DFT results

At the hybrid DFT (HSE06) level, Si on La's site next to Sr on La's site in hexagonal La2O3 (P-3m1) (charge +1, spin 1/2, about C1 symmetry, nucleus: Sr with 6 O at 2.40 to 2.78 Å, part of the defect, 5.51 Å from the atom with the most spin) (remark: a lower, rearranged state exists; the isotropic part lacks core polarization) shows a ⁸⁷Sr principal hyperfine coupling constant of smallest magnitude of 0.00 MHz, a ⁸⁷Sr principal hyperfine coupling constant of intermediate magnitude of 0.12 MHz and a largest-magnitude principal value of the ⁸⁷Sr hyperfine tensor of 0.13 MHz.

According to hybrid DFT (HSE06), C on O's site next to Sr on Zr's site in monoclinic ZrO2 (P21/c) (charge +1, spin 1/2, on the O site with 3 Zr at a mean 2.09 Å, about C1 symmetry, nucleus: Sr with 6 O at 2.31 to 2.44 Å and 1 C at 2.54 Å, part of the defect, 2.54 Å from the atom with the most spin) (remark: this charge is never the stable one; the isotropic part lacks core polarization) has a ⁸⁷Sr principal hyperfine coupling constant of smallest magnitude of 0.38 MHz, a ⁸⁷Sr principal hyperfine coupling constant of intermediate magnitude of 3.17 MHz and a largest-magnitude principal value of the ⁸⁷Sr hyperfine tensor of 3.35 MHz.